First-principles data

At the HSE06 level, Ba₂NI (R3̄m) shows an electron effective mass of 0.53 electron masses. At the r²SCAN+rVV10 level, Li₂GeMoN₄ (I4̄) shows an electron effective mass of 0.63 electron masses. According to AM05, SnGe₂SiO₈ (Cmmm) has an electron effective mass of 0.27 electron masses. According to GGA-PBEsol, Na₄ZnAsP (R3m) has an electron effective mass of 0.18 electron masses. According to HISS, HgZn₃Se₃Te (P3m1) has an electron effective mass of 0.11 electron masses. According to HISS, Cd2HgMgSSe3 (Pm) has an electron effective mass of 0.14 electron masses. According to rVV10, BaOBr (C2/m) (remark: doubtful: two programs disagree under rVV10) has an electron effective mass of 1.30 electron masses. According to v2-sregTM, Ca₄CdCuO₆ (C2/m) has an electron effective mass of 2.00 electron masses. According to GLLB-SC, Cd2As3P (C2) has an electron effective mass of 0.24 electron masses. According to MS-PBEl, CsCaSbBr₆ (P312) has an electron effective mass of 1.56 electron masses. At the HSE06+D3(BJ) level, Al₂Se₂S (Cm) (remark: doubtful) shows an electron effective mass of 0.35 electron masses. At the LDA level, CsYS₂O₈ (P3̄m1) shows an electron effective mass of 0.77 electron masses. According to r²SCAN, SnPbSi2O8 (P2/m) has an electron effective mass of 0.28 electron masses. According to MS1, MgCd3S3Se (Pm) has an electron effective mass of 0.18 electron masses. At the HSE06 level, SbInF₆ (R3̄) (remark: doubtful: it relaxed to a cell whose proportions differ from the given one's by over 8%) shows an electron effective mass of 0.50 electron masses. At the GGA-PBEsol level, ScAlTe₃ (P2₁/m) shows an electron effective mass of 0.74 electron masses. At the GGA-PBEsol level, MgZnCdSSe₂ (Cc) shows an electron effective mass of 0.15 electron masses. According to r²SCAN, K₃BrCl₂F₆ (C2/m) has an electron effective mass of 1.55 electron masses. At the r²SCAN level, Cd3Hg3Se2S4 (Cm) shows an electron effective mass of 0.06 electron masses. According to MS1, Cs₂NaNbSe₄ (I4̄2m) has an electron effective mass of 0.88 electron masses. At the WC level, Mg₂ZnCdSe₄ (Cm) shows an electron effective mass of 0.13 electron masses. At the r²SCAN level, BaMoPO₆ (P312) (remark: not the ground state) shows an electron effective mass of 1.12 electron masses. At the r²SCAN+D3(BJ)-ATM level, Ga₄BP₅ (R3m) shows an electron effective mass of 0.24 electron masses. According to vdW-DF2, VNO5 (P4/nmm) has an electron effective mass of 2.36 electron masses. According to r²SCAN, Na₃SbS₂Se₂ (Fmm2) has an electron effective mass of 0.81 electron masses. According to r²SCAN, KLaZr₂O₆ (P4/mmm) has an electron effective mass of 0.60 electron masses. At the HSE06+D3(BJ) level, Sn₂TeSe₆ (P3̄1m) shows an electron effective mass of 0.34 electron masses. At the r²SCAN level, CaO₃ (Aea2) shows an electron effective mass of 1.47 electron masses. According to HSE06, GaAl₂BSb₄ (Pm) has an electron effective mass of 0.21 electron masses. According to GGA-PBEsol, MgCd₄Te₅ (R3m) has an electron effective mass of 0.08 electron masses. At the WC level, Sr3STe2 (P-3m1) shows an electron effective mass of 0.37 electron masses. At the r²SCAN level, Bi₂SO₆ (C2/c) shows an electron effective mass of 0.55 electron masses.